{"compound": "trigonal Mg3As2", "system": "element: H", "method": "the filling of voids (r2SCAN)", "hydrogen uptake in atoms per formula unit": 6}
{"compound": "cubic double perovskite Ba2MgWO6", "system": "element: H", "method": "the filling of voids (a learned potential's choice of filling)", "hydrogen uptake in atoms per formula unit": 8}